DFT results

We ran r²SCAN and r²SCAN+rVV10 on SrLaCuTe2Se (space group Cmcm) and found that its ωLO,max is 200 cm^-1.
When Bi2ScInO6 (space group R3) is calculated with DFT (r2SCAN), the ωLO,max is 645 cm^-1.
When Ag2VO2(AsO4) (space group P-1) is calculated with DFT (r2SCAN), the ωLO,max is 967 cm^-1.
When NaInBr4 (space group P2_12_12_1) is calculated with r²SCAN and r²SCAN+rVV10, the ωLO,max is 249 cm^-1.
When Mg2P2Se6 (space group R-3) is calculated with r²SCAN and r²SCAN+rVV10, the ωLO,max is 457 cm^-1.
When Dy2GeO5 (space group C2/c) is calculated with DFT (r2SCAN), the ωLO,max is 864 cm^-1.
When BaTaNbS6 (space group P3) is calculated with r²SCAN and r²SCAN+rVV10, the ωLO,max is 406 cm^-1.
We ran r²SCAN and r²SCAN+rVV10 on MoOF4 (space group P2_1/c) and found that its ωLO,max is 1092 cm^-1.
We ran DFT (r2SCAN) on Li2MgSi (space group P-43m) and found that its ωLO,max is 425 cm^-1.
We ran r²SCAN and r²SCAN+rVV10 on W2Se3S (space group P-6m2) and found that its ωLO,max is 423 cm^-1.
We ran r²SCAN and r²SCAN+rVV10 on MgHgSeS (space group R3m) and found that its ωLO,max is 348 cm^-1.
When Ti(SeO3)2 (space group P2_1/c) is calculated with DFT (r2SCAN), the ωLO,max is 913 cm^-1.
We ran DFT (r2SCAN) on Na2Ca3Si3O10 (space group C2/c) and found that its ωLO,max is 1061 cm^-1.
We ran r²SCAN and r²SCAN+rVV10 on PtS2 (space group R-3m) and found that its ωLO,max is 332 cm^-1.
When AgIn3P2Se2 (space group P-4m2) is calculated with r²SCAN and r²SCAN+rVV10, the ωLO,max is 335 cm^-1.
When BaZn(CO3)F2 (space group P63/m) is calculated with DFT (r2SCAN), the ωLO,max is 1541 cm^-1.
We ran DFT (r2SCAN) on ScNbO4 (space group Pnc2) and found that its ωLO,max is 834 cm^-1.
When Ba2Ca2As2O (space group I4/mmm) is calculated with r²SCAN and r²SCAN+rVV10, the ωLO,max is 375 cm^-1.
We ran r²SCAN+U and HSE06 on RbVF4·2H2O (space group C2/c) and found that its ωLO,max is 3350 cm^-1.
When HfTeO5 (space group C2/c) is calculated with DFT (r2SCAN), the ωLO,max is 972 cm^-1.
We ran r²SCAN and r²SCAN+rVV10 on HgIn4P4S (space group R3m) and found that its ωLO,max is 342 cm^-1.
When La3MnGaSe7 (space group P6_3) is calculated with r²SCAN+rVV10 and HSE06, the ωLO,max is 278 cm^-1.
We ran DFT (r2SCAN) on normal spinel Mg2SnO4 and found that its ωLO,max is 741 cm^-1.
When Li4Zn(NH2)6 (space group C2221) is calculated with DFT (r2SCAN), the ωLO,max is 3508 cm^-1.
When NaCu3Te2 (space group R-3m) is calculated with DFT (r2SCAN), the ωLO,max is 203 cm^-1.
When La6FeSn2S14 (space group P3) is calculated with r²SCAN and HSE06, the ωLO,max is 403 cm^-1.
We ran r²SCAN+U and HSE06 on W(PO4)F (space group C2/c) and found that its ωLO,max is 1206 cm^-1.
We ran DFT (r2SCAN) on La4Cu4O4Se3S (space group P4mm) and found that its ωLO,max is 545 cm^-1.
When TiV3O8 (space group Cc) is calculated with r²SCAN+U and HSE06, the ωLO,max is 984 cm^-1.
We ran DFT (r2SCAN) on InGa3O6 (space group P-1) and found that its ωLO,max is 779 cm^-1.
When Dy2O2(SO4) (space group C2/c) is calculated with DFT (r2SCAN), the ωLO,max is 1240 cm^-1.
When MgS (space group P63mc) is calculated with DFT (r2SCAN), the ωLO,max is 434 cm^-1. Experiment gives MgS (NaCl type, Fm-3m) a zone-centre LO phonon of 430 cm⁻¹.